Simulation summary

crystal	case	functional	remark	result
an O vacancy near the interface of SiO2 on Si0.5Ge0.5(001) strained to Si	5.7 Å into the amorphous SiO2 from interface 1, total charge 0, reaction: Si-Si + H2 → Si-H + H-Si	RPBE	one path at one site in one model; not checked against measurements	apparent activation energy relative to the separated neutral site and gas-phase H₂ 2.74 eV; FS energy referenced to the separated reactants, neutral site and gas-phase H₂ -0.11 eV
an O vacancy near the interface of amorphous La2O3 on amorphous HfO2	0.5 Å into the amorphous La2O3 from interface 1, total charge 0, reaction: the O vacancy + H2 → 2 H on its cations	r2SCAN+rVV10	one path at one site in one model; the H2 is bound to the site; a doubtful saddle; no saddle lies above both ends; not checked against measurements	apparent activation energy relative to the separated neutral site and gas-phase H₂ 0.15 eV
regular Si-N bond near the interface of Si₂N₂O on Si(001)	2.2 Å into the amorphous Si2N2O from interface 1, total charge 0, reaction: Si-N + H2 → Si-H + H-N	r2SCAN+rVV10	one path at one site in one model; the top is that of the reactants' approach, before the bond breaks; not checked against measurements	apparent activation energy relative to the separated neutral site and gas-phase H₂ 1.49 eV
regular Hf-O bond near the interface of crystalline monoclinic HfO₂(001) on amorphous SiO₂	0.1 Å into the monoclinic HfO2 from interface 2, total charge 0, reaction: among the atoms of Hf-O + H2, a step that breaks Si-O and H-H and forms Si-H, Si-O and O-H	RPBE	one path at one site in one model; a more direct path may be much lower; not checked against measurements	apparent activation energy relative to the separated neutral site and gas-phase H₂ 2.42 eV